Calculated properties

PBE run on PdIn in Pm-3m, no. 221, under biaxial strain of +3% in the (001) plane finished: ρ_calc = 9.998 g/cm3, average nearest-neighbor distance = 2.882 Å, shortest In–neighbor distance in the first coordination shell = 2.882 Å, maximum distance from In to its first-shell neighbors = 2.882 Å, strain component in the direction normal to (001) = -4.107 %